Computed values

| formula | space group | case | lab value | functional | result |
|---|---|---|---|---|---|
| hexagonal NbSe2 | P6_3/mmc, no. 194 | vanadium-on-Nb substitution (site 1 of 2), 1 in 12 | - | HSE06+D3(BJ) | average DOS within approximately ±0.4 eV of the Fermi level 0.347 states/eV per atom; spin polarisation in the vicinity of the Fermi level -30.46 %; net spin magnetisation per cell 2.843 μ_B; largest local spin magnetic moment μ_spin 1.914 μ_B |
| orthorhombic Ti2Pt3Ni3 | Pmmm, no. 47 | Mn-on-Ti substitution (MnTi), 1 in 8 | - | r²SCAN+rVV10 | average DOS within approximately ±0.4 eV of the Fermi level 0.401 states/eV per atom; spin polarisation in the vicinity of the Fermi level -13.74 %; net spin magnetisation per cell 5.682 μ_B; largest local spin magnetic moment μ_spin 4.155 μ_B |
| MnAl | Pm-3m | - | MnAl (τ, P4/mmm): ordered moment 1.94 μB (for Mn) | rSCAN | average DOS within approximately ±0.4 eV of the Fermi level 0.514 states/eV per atom; spin polarisation in the vicinity of the Fermi level -40.48 %; largest local spin magnetic moment μ_spin 3.300 μ_B |
| Sn6GaGe8C3 | P1 | far pair | - | DFT (PBEsol) | average DOS within approximately ±0.4 eV of the Fermi level 0.117 states/eV per atom |
| orthorhombic PdTe4 | Pmna, no. 53 | Se-on-Te substitution (SeTe) (4-fold site), 1 in 32 | - | DFT-LDA | average DOS within approximately ±0.4 eV of the Fermi level 0.513 states/eV per atom |
| rhombohedral Hf3TaO | R-3m, no. 166 | - | - | DFT (r2SCAN) | average DOS within approximately ±0.4 eV of the Fermi level 0.523 states/eV per atom |
| trigonal TaSnS3Se | P3m1, no. 156 | Pb-on-Sn substitution (PbSn), 1 in 4 | - | r²SCAN+D3(BJ) | average DOS within approximately ±0.4 eV of the Fermi level 0.308 states/eV per atom |
| tetragonal Sc5Se4 | I4/m, no. 87 | neutral missing Sc atom (VSc) (5-fold site), 27-atom cell | - | DFT (PBEsol) | average DOS within approximately ±0.4 eV of the Fermi level 0.803 states/eV per atom |
| RhCu2Zn5 | C2/m | neutral Zn-on-Rh antisite, 32-atom cell | - | HSE12 | average DOS within approximately ±0.4 eV of the Fermi level 0.221 states/eV per atom |
| monoclinic Ca2MnGaO5 | Cm, no. 8 | P-on-O substitution (PO) (next to 1 Ga), 1 in 20 | - | hybrid DFT (HSE06) | average DOS within approximately ±0.4 eV of the Fermi level 0.033 states/eV per atom; spin polarisation in the vicinity of the Fermi level 99.19 %; net spin magnetisation per cell 15 μ_B; largest local spin magnetic moment μ_spin 3.528 μ_B |
| tetragonal Ca2Rh3PtSn4 | P-4m2, no. 115 | neutral missing Ca atom (VCa), 30-atom cell | - | DFT (r2SCAN) | average DOS within approximately ±0.4 eV of the Fermi level 0.529 states/eV per atom |
| ScPdSi | Pnma | - | - | r²SCAN+SOC | average DOS within approximately ±0.4 eV of the Fermi level 0.491 states/eV per atom |